Computed values

rev-vdW-DF2 predicts that CO adsorbed on the Rh(211) surface (remark: this method missed its lab check) has an adsorption energy (negative if bound) of -2.17 eV and a formation energy (against CH4(g), H2O(g) and H2(g)) of 0.58 eV.

HSE06-D3//r²SCAN+rVV10 gives Hf(OiPr)4 adsorbed on hydroxylated anatase TiO2(001), with 4.7 terminal OH per nm² (0.39 intact molecules per nm²) (remark: not checked against measurements; distant slab atoms move, so it may depend on the cell's size; the real surface's reconstruction is left out; counts from the monomer, though the vapour can be largely dimers) an adsorption energy (negative if bound) of -2.62 eV.

rev-vdW-DF2//r²SCAN+rVV10 gives Mo(CO)6 adsorbed on hydroxylated hexagonal La2O3(0001), with 10.0 OH per nm² (coverage 0.83 per nm², intact) (remark: not checked against measurements; one of several forms of this termination; the surface is metastable, as it has a lower form; a bond of the surface opens) an adsorption energy (negative if bound) of -1.07 eV.

rev-vdW-DF2 gives SiH2Cl2 on Si-terminated CoSi2(111) with 5.4 preadsorbed SiCl per nm² (periodic surface cell of 1.12 square nanometres) (remark: this method missed its lab check on clean surfaces) an adsorption energy (negative if bound) of -0.51 eV and a change in adsorption energy from the clean surface (positive if weaker) of -0.15 eV.

rev-vdW-DF2//r²SCAN+rVV10 predicts that the NF3/monoclinic HfO2(-111) adsorption system, bare surface (0.76 intact molecules per nm²) (remark: not checked against measurements; at best metastable, as a reacted form is lower in r2SCAN+rVV10) has an adsorption energy (negative if bound) of -0.35 eV.

HSE06-D3//r²SCAN+rVV10 predicts that benzotriazole adsorbed on amorphous SiO2 with 4.1 OH per nm² (0.69 intact molecules per nm²) (remark: the same calculation in r2SCAN+rVV10 missed its lab check; one small patch, and a learned potential made the glass; the surface is metastable, as it has a lower form) has an adsorption energy (negative if bound) of -1.55 eV.

rev-vdW-DF2//r²SCAN+rVV10 predicts that HNMe2 adsorbed on Ge(100)-(2×1), with one OH and one H on each dimer, and every OH on the same side of the row (0.78 intact molecules per nm²) (remark: not checked against measurements) has an adsorption energy (negative if bound) of -0.81 eV.

rev-vdW-DF2 gives Al(N(CH3)2)2Cl adsorbed on Al-terminated RuAl(100) (remark: this method missed its lab check) an adsorption energy (negative if bound) of -3.19 eV and a formation energy (against Al(s), CH4(g), NH3(g), HCl(g) and H2(g)) of -1.00 eV.

optB88-vdW predicts that Ti(NEt2)4 adsorbed on bare C54-TiSi2(001) (0.64 intact molecules per nm²) (remark: not checked against measurements; the thin slab distorts; the surface is metastable, as it has a lower form) has an adsorption energy (negative if bound) of -2.03 eV.

rev-vdW-DF2 predicts that surface-bound MoOCl4 on (10-11)-oriented hexagonal MoSi2 with silicon termination (remark: this method missed its lab check) has an adsorption energy (negative if bound) of -3.26 eV and a formation energy (against Mo(s), HCl(g), H2O(g) and H2(g)) of -4.05 eV.

RPA@PBEsol//r²SCAN+rVV10 gives SiCl4 adsorbate on Si(110) with a complete Si–H termination layer (0.80 intact molecules per nm²) (remark: not checked against measurements) an adsorption energy (negative if bound) of -0.25 eV.

ωB97M-V//r²SCAN+rVV10 gives Ta(NtBu)(NEt2)3 adsorbed on β-Si3N4(0001) with 6.0 NH2 and 6.0 NH per nm² (0.67 intact molecules per nm²) (remark: not checked against measurements) an adsorption energy (negative if bound) of -1.09 eV.